Compound; Space group; Functional; Result
hexagonal C1 N5 Ti6; P-6m2; DFT (PBEsol); "elastic constant C44 28.72 GPa; largest spin moment on one atom 0.241 μB; Poisson's ratio (Hill average) 0.336"
rhombohedral Mg1 O6 Sc2 Zr1; R3; rigid-ion Morse (force field); "elastic constant C44 90.33 GPa; Poisson's ratio (Hill average) 0.299; longitudinal speed of sound in a polycrystal 8.394 km/s; transverse speed of sound in a polycrystal 4.497 km/s; elastic Debye temperature 656.0 K"
tetragonal Ga4 Ge1 Sb2 Te1; I-42m; MACE-MPA-0 (machine-learned potential); "elastic constant C44 32.39 GPa; Poisson's ratio (Hill average) 0.289; longitudinal speed of sound in a polycrystal 3.885 km/s; transverse speed of sound in a polycrystal 2.117 km/s; elastic Debye temperature 229.8 K"
tetragonal Bi1 Ga2 Sb1; P-4m2; DFT (PBEsol); "elastic constant C44 30.90 GPa; Poisson's ratio (Hill average) 0.275; longitudinal speed of sound in a polycrystal 3.494 km/s; transverse speed of sound in a polycrystal 1.946 km/s; elastic Debye temperature 207.4 K"
trigonal Ga2 Pt2 Zn1; P-3m1; PET-OMat-S (machine-learned potential); "elastic constant C44 47.18 GPa; Poisson's ratio (Hill average) 0.345; longitudinal speed of sound in a polycrystal 4.017 km/s; transverse speed of sound in a polycrystal 1.955 km/s; elastic Debye temperature 255.6 K"
tetragonal ordered AlP0.8As0.2; I-4m2; PET-OMAD-S (machine-learned potential); "elastic constant C44 53.99 GPa; Poisson's ratio (Hill average) 0.279; Vickers hardness (empirical estimate) 6.239 GPa; longitudinal speed of sound in a polycrystal 7.133 km/s; transverse speed of sound in a polycrystal 3.950 km/s; elastic Debye temperature 475.4 K"
hexagonal beryllium nitride; P6_3/mmc; PET-OMAD-S (machine-learned potential); "elastic constant C44 169.2 GPa; Poisson's ratio (Hill average) 0.188; longitudinal speed of sound in a polycrystal 12.94 km/s; transverse speed of sound in a polycrystal 8.020 km/s; elastic Debye temperature 1391 K"
cubic Ge1 Zn2; Fm-3m; DFT-LDA; "elastic constant C44 20.36 GPa; Poisson's ratio (Hill average) 0.412; longitudinal speed of sound in a polycrystal 3.856 km/s; transverse speed of sound in a polycrystal 1.489 km/s; elastic Debye temperature 196.3 K"